Be2SiO4 [R-3] (at 300 K) was studied in r²SCAN, where its frequency below which heat is carried in 100 nm grains (50%) equals 187 cm-1 and its frequency below which heat is carried in 100 nm grains (90%) equals 376 cm-1.
Within r²SCAN, Sr2RuNbO6 [I4/m] (at 300 K) is found to have a frequency below which heat is carried in 100 nm grains (50%) of 132 cm-1 and a frequency below which heat is carried in 100 nm grains (90%) of 315 cm-1.
Within r2SCAN+rVV10, ErSeI [Pmmn] (at 600 K) is found to have a frequency below which heat is carried in 100 nm grains (50%) of 51 cm-1 and a frequency below which heat is carried in 100 nm grains (90%) of 141 cm-1.
NiCr3S6 [R-3, no. 148] (T/K = 300) was studied in r²SCAN, where its frequency below which heat is carried in 100 nm grains (50%) equals 77 cm-1 and its frequency below which heat is carried in 100 nm grains (90%) equals 155 cm-1.
SrAl2As2O7 [R32, no. 155] (T/K = 300) was studied in r²SCAN, where its frequency below which heat is carried in 100 nm grains (50%) equals 70 cm-1 and its frequency below which heat is carried in 100 nm grains (90%) equals 197 cm-1.
Within r²SCAN, Ca5N2Se2 [C2/m, no. 12] (T/K = 300) is found to have a frequency below which heat is carried in 100 nm grains (50%) of 71 cm-1 and a frequency below which heat is carried in 100 nm grains (90%) of 277 cm-1.
BiCrSbO6 [P42nm, no. 102] (T/K = 600) was studied in r2SCAN+U, where its frequency below which heat is carried in 100 nm grains (50%) equals 76 cm-1 and its frequency below which heat is carried in 100 nm grains (90%) equals 221 cm-1.
GeSe [R-3m, no. 166] (T/K = 600) was studied in r2SCAN+rVV10, where its frequency below which heat is carried in 100 nm grains (50%) equals 57 cm-1 and its frequency below which heat is carried in 100 nm grains (90%) equals 108 cm-1.